Crystal	Case	Method	Remark	Result
the reaction Ni(iPr-amd)2* → Ni(CH3CH(CH2)NC(CH3)NCH(CH3)CH3)(iPr-amd)* + H* on Al/Ni-terminated NiAl(110) precovered with 8.5 H per nm²	1.64 nm² cell, iPr-amd: N,N'-diisopropylacetamidinate	harmonic transition-state theory on optB88-vdW//rev-vdW-DF2	the same calculation in rev-vdW-DF2 missed its lab check on clean surfaces' barriers; the barrier may be too low, as DFT didn't follow the whole path; may be too fast, as any rise to the separated fragments isn't counted	log₁₀ of the forward rate constant k_f (s⁻¹) at 200 °C 1.1; log₁₀ of the forward rate constant k_f (s⁻¹) at 300 °C 3.1; log₁₀ of the forward rate constant k_f (s⁻¹) at 400 °C 4.5
ZrF4 in the amorphous phase	reaction Zr* + 4 F* + 2 Si(CH3)3(OCH3)(g) → Zr vacancy + ZrF2(OCH3)2(g) + 2 SiF(CH3)3(g) at a top Zr atom (originally bonded to 6 F), 1.39 nm² supercell	HSE06-D3(BJ)//r2SCAN+rVV10	r2SCAN+rVV10 missed its lab check on which materials etch; one site of one small amorphous model	overall reaction energy, normalised to the number of atoms removed 2.45 eV